{"formula": "Mg substituting for Al at the Σ5 (310)[001] symmetric tilt grain boundary in θ-CuAl2", "case": "GB solute coverage = 1.1 atoms nm⁻²", "xc": "PBEsol", "remark": "not checked against measurements; may include another fault beside the boundary", "segregation energy relative to the equivalent site in bulk CuAl2 (negative if bound), most stable site [eV]": -0.38}